compound & space group & system & method & remark & result \\
\hline
Cd2SSe & R3m & P incorporated on the Se sublattice (site 2 of 2), 12.5% P doping & GGA-PBEsol & doubtful: the moment doesn't fit the electron count, so bands are partly filled on this k-mesh & net magnetic moment of the simulation cell (spin only) 0.558 μB; largest atomic spin magnetic moment 0.108 μB \\
Mo2Fe & - & (001) film, about 13 Å thick ({110} on the underlying cubic axes) & GGA-PBE & - & WF 4.91 eV \\
Hf4Si3GeO16 & P-43m & - & GGA-PBE & - & cell volume per atom 23.9 Å³ per atom \\
(100) Al2GaNAs2 surface & Imm2 & 5.7-Å-thick slab & GGA-PBE & - & mean nearest-neighbour (NN) spacing 2.085 angstrom; slab thickness d between the centres of the outermost atoms 4.473 angstrom; shortest interatomic contact 1.809 angstrom \\